Formula & Space group & Case & Method & Remark & Result \\
\hline
TiNb2Al & P42/mmc & on the lattice of TiNb2Sn & HSE06 & - & theoretical band gap 0.00 eV \\
La$_{2}$Pd$_{3}$ZnSb$_{4}$ & #115 & lattice parameters set to La$_{2}$Ni$_{3}$ZnSb$_{4}$ values & SOGGA & - & N(E) within ~0.2 eV of E$_{F}$ 0.318 states/eV per atom \\
PbBeZn2Se4 & P3m1 & - & WC & doubtful: it includes the strain energy of another functional's geometry & formation enthalpy -0.52 eV atom⁻¹ \\
IrIn$_{6}$O$_{12}$ & #148 & under uniaxial strain of +0.5% in the [0001] direction & N12 & - & cell volume per atom 12.2 Å3/atom \\